DFT results

cubic K3SbO4 [P-43n], under biaxial strain of -4.5% in the (001) plane
functional: HSE06 hybrid DFT
computed electronic band gap: 4.51 eV

monoclinic PtSn2NbTe7Se [Pm], ε = -2.25% along [001], all other strain components zero
functional: DFT (PBEsol)
computed electronic band gap: 0.00 eV

monoclinic PbGe3Te4 [Cm]
functional: HSE06 hybrid DFT
computed electronic band gap: 0.88 eV

monoclinic Al5NbTi6 [P2/m], [100], [010] shear strain component = +3%
functional: DFT (PBEsol)
computed electronic band gap: 0.00 eV

rhombohedral Ag3K3SbAs [R3m], 4.5 GPa
functional: evGW0@PBEsol
computed electronic band gap: 1.36 eV

Gd2S3-type Y2O3, under biaxial strain of +1.6% in the (001) plane
functional: HSE06 hybrid DFT
computed electronic band gap: 4.27 eV
experimental value: unstrained Y2O3 (Ia-3): band gap = 5.6 eV (approximate value)

orthorhombic PbSn3Co2 [Fmm2], in the Rh2Sn3Pb lattice
functional: HSE12
computed electronic band gap: 0.00 eV

La3CeCu2O8 [Amm2], at 6 GPa
functional: r2SCAN meta-GGA
computed electronic band gap: 0.00 eV

tetragonal Au3RhHf2 [P4mm]
functional: optB86b-vdW
computed electronic band gap: 0.00 eV

CuGaTi2O6 [R3], -1.2% biaxial strain in the (10-10) plane
functional: HSE06 hybrid DFT
computed electronic band gap: 2.03 eV

monoclinic SnIrTe4 [P2/m]
functional: HSE06 hybrid DFT
computed electronic band gap: 0.00 eV

Ti2Nb4Ni9 [P-1]
functional: HSE06 hybrid DFT
computed electronic band gap: 0.00 eV